Calculated properties

At the r2SCAN level, an O atom (neighbours Zn at 1.97 Å (which has 3 O), In at 2.16 Å (6 O), In at 2.22 Å (6 O), In at 2.34 Å (4 O); 2.93 Å from the defect) at an O vacancy with one H 4.1 Å away (charge 0; as H on metal; the missing O was bonded to 1 In, 1 Ga and 1 Zn; the metals nearest to the vacant site are In at 2.2 Å, Zn at 2.3 Å, In at 2.5 Å, Zn at 2.5 Å and Zn at 3.2 Å) in amorphous InGaZnO4 cooled from the melt at 3 K/ps (remark: a learned potential made the glass; the structure isn't a minimum in HSE06; it may ionize in a larger cell; this form is never the stable one in HSE06) shows a local s spin magnetization inside the PAW sphere of 0.008 electrons and a p-orbital spin population in the atom's PAW sphere of 0.031 electrons.